Compound & Symmetry & System & Functional & Remark & Result & experiment \\
\hline
SnBa$_{2}$Te$_{4}$ & No. 11 & - & r2SCAN+rVV10 & - & volume 40 Å³/atom & - \\
TiZrO$_{4}$ & No. 3 & (010) surface & r2SCAN & - & surface energy 1.1 J/m2 & - \\
Y4O3I4 & Pmm2 & (001) surface & r2SCAN+rVV10 & - & surface energy 0.1 J/m2 & - \\
Sr$_{21}$B$_{6}$N$_{20}$ & No. 3 & - & r2SCAN & - & shear modulus 18 GPa; Young's modulus 48 GPa & - \\
AlNaO$_{2}$ & No. 33 & (110) surface & r2SCAN & may be polar & surface energy 1.5 J/m2 & - \\
CdTe & - & (110) surface & r2SCAN & - & ionization energy 5.5 eV & ionisation energy = 5.78 eV ((110) face, photothreshold) \\
Al$_{2}$Ir$_{2}$Zr$_{3}$Dy$_{5}$ & No. 216 & - & r2SCAN & 4f moments left out & largest atomic moment 0.56 μB; magnetisation 0.12 T; size of the spin polarisation at Fermi level 9 %; lead of parallel spins over the best other order 8 meV per magnetic atom & - \\
Ta2Re & I4/mmm & (001) surface & r2SCAN & - & work function 4.2 eV & - \\
RaBa(O2)2 & P4/nmm & - & r2SCAN+rVV10 & - & formation energy -2.1 eV/atom & - \\
HfI$_{2}$Cl$_{2}$ & No. 13 & - & r2SCAN+rVV10 & - & net magnetic moment 0.0 μB/atom & - \\
MoNbZr$_{4}$C$_{2}$N$_{2}$ & No. 51 & - & r2SCAN & - & volume 14 Å³/atom & - \\
Ga$_{2}$CdSiAs$_{4}$ & No. 121 & - & G0W0@r2SCAN (with r2SCAN's spin-orbit coupling added) & - & calculated least direct gap by G0W0 with spin-orbit coupling 1.27 eV; calculated excess of the least direct gap over the band gap by G0W0 with spin-orbit coupling 0.00 eV & - \\